Computed values

PBEsol predicts that RhV (No. 51) has a B_0 of 257 GPa. MACE-MPA-0 (machine-learned potential) gives BeMgSe₄Zn₂ (No. 121) a B_0 of 58 GPa. r²SCAN predicts that Co₂MoPt (No. 123) has a B_0 of 230 GPa. PBEsol gives Co₅Mo (No. 65) a B_0 of 244 GPa. HSE06 gives Al3Ga (Pm-3m) a B_0 of 73 GPa. rVV10 gives C10H12N4O5Te (P1) a B_0 of 24 GPa. PBEsol gives AuBaGaPd (No. 160) a B_0 of 60 GPa. SevenNet-0 (machine-learned potential) predicts that O₃PbTa (No. 221) has a B_0 of 182 GPa. PBEsol gives Ca₆Cr₂O (No. 225) (remark: not the ground state) a B_0 of 32 GPa. MACE-MPA-0 (machine-learned potential) gives Hf₂RuTa (No. 123) a B_0 of 173 GPa. GFN1-xTB (tight binding) gives ordered AlP₀.₅As₀.₅ (No. 166) (in the Ga₂PAs lattice) a B_0 of 40 GPa. SevenNet-l3i5 (machine-learned potential) gives Ba2ScO4 (I4/mmm) a B_0 of 86 GPa.